Compound & Case & Functional & Remark & Result \\
\hline
clean TiN (100) facet & reaction [C5H9O2]* + Mo(CO)6 → [C5H9O2]Mo(CO)5* + CO at a full inhibitor layer of pivalic acid (bound by tBuCOOH → C5H9O2* + ½ H2; 3.9 per nm²), less one molecule per cell,, 1.78 nm² cell & rev-vdW-DF2//r²SCAN+rVV10 & not checked against measurements; from a constrained structure, not a true saddle & transition-state energy (relative to the separated reactants) 4.59 eV \\
amorphous HfO₂ with 6.7 OH per 100 Å² of surface & reaction [C4H9S]* + ZrCp(NMe2)3 → NMe2* + [C4H9S]Zr(C5H5)(NMe2)2 (ZrCp(NMe2)3 = (cyclopentadienyl)tris(dimethylamido)zirconium) at a full inhibitor layer of butanethiol (bound by BuSH + OH* → C4H9S* + H2O; 3.3 per nm²), 1.19 nm² cell & rev-vdW-DF2//r²SCAN+rVV10 & not checked against measurements; from a constrained structure, not a true saddle; one patch of a glass that a learned potential made & transition-state energy (relative to the separated reactants) 0.67 eV; activation barrier (from the adsorbed state) 1.35 eV \\